When Cu₂AsBr (P3m1, #156) is calculated with rSCAN, the N(E) within ~0.4 eV of EF is 0.394 states/eV per atom. When beta-Si₃N₄ (+0.75% biaxial strain in the (0001) plane) is calculated with DFT (PBE), the electron effective mass m* is 0.51 m_0. In experiments on Si3N4 (amorphous), the electron mass is 0.5 m_e (film, approximate value).